According to PET-OMat-S (machine-learned potential), tantalum niobium boride (Ta5NbB4) (No. 83) has a formation energy of -0.7 eV per atom.

According to DFT (r2SCAN), tantalum vanadium molybdenum oxide (Ta2VMoO6) (No. 146) has a formation energy of -2.4 eV per atom.

At the revTPSS level, AlTaO4 (aluminum tantalate) (No. 12) (remark: doubtful: it includes the strain energy of another functional's geometry) shows a formation energy of -2.9 eV per atom.

Experimentally, Ge3N4 (phase not stated) has a formation enthalpy of -0.0973 eV/atom (298 K). At the TPSS level, γ-germanium nitride (No. 227) (remark: doubtful: it includes the strain energy of another functional's geometry) shows a formation energy of 0.0 eV per atom.

At the DFT (r2SCAN) level, InScAl2O6 (R3) (remark: doubtful: it includes the strain energy of another functional's geometry) shows a formation energy of -3.1 eV per atom.

At the RPBE level, Hf4Zr3ScSi4Ge4 (No. 8) (remark: doubtful: it includes the strain energy of another functional's geometry) shows a formation energy of -0.7 eV per atom.

At the optB86b-vdW level, HfSnS2Se2 (No. 6) (remark: doubtful: it includes the strain energy of another functional's geometry) shows a formation energy of -1.0 eV per atom.

According to rev-vdW-DF2, tetragonal thallium indium diselenide has a formation energy of -0.5 eV per atom.

According to PET-OMAD-S+D3(BJ) (machine-learned potential), a 2D sheet of MoSeTe (No. 51) (1-layer-thick film) has a formation energy of -0.3 eV per atom.

According to revPBE, strontium titanium niobium oxide (Sr2TiNbO6) (No. 225) (remark: doubtful: it includes the strain energy of another functional's geometry) has a formation energy of -3.0 eV per atom.

At the DFT-PBE level, GeSi2N4 (No. 11) (remark: doubtful: it includes the strain energy of another functional's geometry) shows a formation energy of -0.7 eV per atom.

According to SevenNet-0+D3(BJ) (machine-learned potential), MgGeBr6 (No. 146) has a formation energy of -1.1 eV per atom.